Computed values

According to r2SCAN+U shifted to the HSE06 gap, Mn3VO8 [Cmc21, orthorhombic] has a calculated onset above band gap of 0.05 eV, an onset of direct absorption at 10 per μm of 2.35 eV, a direct absorption at 589 nm of 0.00 per μm and an efficiency of an ideal solar cell 0.5 μm thick by direct absorption of 16.0 %.
At the r2SCAN+rVV10 shifted to the HSE06 gap level, Fr2Rb2CdSb2 [R-3m, rhombohedral] shows a calculated onset above band gap of 0.77 eV and an onset of direct absorption at 10 per μm of 2.24 eV.
At the r2SCAN+rVV10 shifted to the HSE06 gap level, Tl2US2F2 [C2/m] shows a calculated onset above band gap of 0.12 eV, an onset of direct absorption at 10 per μm of 2.52 eV, a direct absorption at 589 nm of 4.4 per μm and an efficiency of an ideal solar cell 0.5 μm thick by direct absorption of 24.5 %.
At the r2SCAN shifted to the HSE06 gap level, Ba3In2O6 [I4/mmm] shows a calculated onset above band gap of 0.75 eV, an onset of direct absorption at 10 per μm of 4.51 eV, a direct absorption at 589 nm of 0.00 per μm and an efficiency of an ideal solar cell 0.5 μm thick by direct absorption of 4.5 %.
According to r2SCAN+rVV10 shifted to the HSE06 gap, TlHg2AlBr4 [P1] has a calculated onset above band gap of 0.17 eV, an onset of direct absorption at 10 per μm of 2.91 eV, a direct absorption at 589 nm of 0.00 per μm and an efficiency of an ideal solar cell 0.5 μm thick by direct absorption of 7.6 %.
According to r2SCAN shifted to the HSE06 gap, Rb2AgPu3O12 [R-3m, rhombohedral] has a calculated onset above band gap of 0.11 eV, an onset of direct absorption at 10 per μm of 2.82 eV, a direct absorption at 589 nm of 0.00 per μm and an efficiency of an ideal solar cell 0.5 μm thick by direct absorption of 15.8 %.
At the r2SCAN+rVV10 shifted to the HSE06 gap level, Fr2S3 [Cmc21] shows a calculated onset above band gap of 0.22 eV, an onset of direct absorption at 10 per μm of 3.93 eV, a direct absorption at 589 nm of 0.00 per μm and an efficiency of an ideal solar cell 0.5 μm thick by direct absorption of 10.1 %.
According to r2SCAN shifted to the HSE06 gap, infinite-layer SrCuO2 [P4/mmm] has a calculated onset above band gap of 0.74 eV, an onset of direct absorption at 10 per μm of 2.93 eV, a direct absorption at 589 nm of 0.00 per μm and an efficiency of an ideal solar cell 0.5 μm thick by direct absorption of 4.1 %.